| Compound | Symmetry | Case | Method | Remark | Core-level Ca 2p binding-energy shift (relative to Ca on Zr's site at charge -2) [eV] | Initial-state part of the Ca 2p shift (relative to Ca on Zr's site at charge -2) [eV] | Final-state (screening) part of the Ca 2p shift (relative to Ca on Zr's site at charge -2) [eV] |
|---|---|---|---|---|---|---|---|
| monoclinic ZrO2 | P21/c | Ca on Zr's site next to a vacancy of O, charge 0, on the O site with 3 Zr at 2.05 to 2.16 Å, atom: Ca with 6 O at 2.20 to 2.34 Å, part of the defect | r2SCAN ΔSCF | such values missed their lab check, which had only other elements | 0.90 | 0.95 | -0.05 |